DFT results

Crystal	Space group	Functional	Result
orthorhombic Na₂PuO₄	Pbam	r2SCAN+U	Pu–O nearest-neighbor distance 1.87 angstrom; Na–O nearest-neighbor distance 2.33 angstrom
monoclinic CuCrO₄	C2/c	DFT-r2SCAN	Cr–O nearest-neighbor distance 1.64 angstrom; Cu–O nearest-neighbor distance 1.88 angstrom
Ca6MgAl2	Immm	DFT-r2SCAN	Al–Al nearest-neighbor distance 2.62 angstrom; Ca–Al nearest-neighbor distance 3.19 angstrom; Ca–Mg nearest-neighbor distance 3.49 angstrom
rhombohedral K₃In₃OsO₈	R3̄m	DFT-r2SCAN	Os–O nearest-neighbor distance 2.04 angstrom; In–O nearest-neighbor distance 2.20 angstrom; K–O nearest-neighbor distance 2.70 angstrom
monoclinic CaSbO₂Br	P2₁/m	DFT-r2SCAN	Sb–O nearest-neighbor distance 1.97 angstrom; Ca–O nearest-neighbor distance 2.32 angstrom; Ca–Br nearest-neighbor distance 2.97 angstrom
tetragonal MnPd₅Ga	P4/mmm	DFT-r2SCAN	Pd–Ga nearest-neighbor distance 2.50 angstrom; Mn–Pd nearest-neighbor distance 2.76 angstrom; Pd–Pd nearest-neighbor distance 2.76 angstrom
orthorhombic Ti₆Fe₅Rh	Cmmm	DFT-r2SCAN	Ti–Fe nearest-neighbor distance 2.55 angstrom; Ti–Rh nearest-neighbor distance 2.62 angstrom
hexagonal CoNi₃	P6₃/mmc	DFT-r2SCAN	Co–Ni nearest-neighbor distance 2.46 angstrom; Ni–Ni nearest-neighbor distance 2.46 angstrom
orthorhombic BaRh₂Zn₅	Immm	DFT-r2SCAN	Rh–Zn nearest-neighbor distance 2.42 angstrom; Ba–Rh nearest-neighbor distance 3.49 angstrom
tetragonal HfZrSn	P4/nmm	DFT-r2SCAN	Hf–Hf nearest-neighbor distance 2.93 angstrom; Zr–Sn nearest-neighbor distance 2.96 angstrom
rhombohedral Na₂TlHoBr₆	R3	r2SCAN+rVV10	Ho–Br nearest-neighbor distance 2.78 angstrom; Na–Br nearest-neighbor distance 2.88 angstrom; Tl–Br nearest-neighbor distance 3.18 angstrom
monoclinic PtCu₂Au₈	C2/m	DFT-r2SCAN	Cu–Au nearest-neighbor distance 2.69 angstrom; Pt–Au nearest-neighbor distance 2.81 angstrom